DFT results

DFT-LDA predicts that I-site Cl in α-titanium nitride iodide (Pmmn) (sublattice concentration 1/8) has a computed gap between the highest occupied and lowest unoccupied levels of 0.000 eV. RPBE predicts that monoclinic GeSiN₂O(001) (P2₁) (9.7 Å thick layer) has an electron affinity (EA) of 3.74 eV. PBE+D3 predicts that orthorhombic GaIn₂AsSb₂(010) (Imm2) (6.7 Å thick layer) has a surface energy per unit area of 0.58 J/m^2. DFT (PBEsol) gives a neutral Si vacancy defect (site 2 of 2) in orthorhombic SnSi₃Ge₄ (Pmm2) (32-atom supercell) an average outward relaxation of the first-neighbor shell around the defect of -0.294 angstrom and a largest atomic shift in the host crystal of 0.480 angstrom.